Calculated properties

| compound | space group | case | theory | remark | result |
|---|---|---|---|---|---|
| alpha-Al2O3 | R-3c | interstitial W, charge +2, spin 1, about S6 symmetry, nucleus: Al with 6 O at 1.81 to 2.00 Å, 2.89 Å from the atom with the most spin, mean of 6 alike | hybrid DFT (HSE06) | - | quadrupole coupling eQVzz/h of ²⁷Al -2.80 MHz; field-gradient asymmetry η 0.89; net spin on the atom (in its Voronoi cell) 0.005 electrons; net s spin on the atom (in its PAW sphere) 0.001 electrons; net d spin on the atom (in its PAW sphere) 0.001 electrons |
| aluminum nitride | - | W-for-Al substitution (W<sub>Al</sub>), charge 0, spin 3/2, about Cs symmetry, nucleus: Al with 4 N at 1.88 to 1.89 Å, 3.23 Å from the atom with the most spin | DD-PBE0 on HSE06 geometries | the ground state is unsure | quadrupole coupling eQVzz/h of ²⁷Al 2.41 MHz; net spin on the atom (in its Voronoi cell) 0.018 electrons |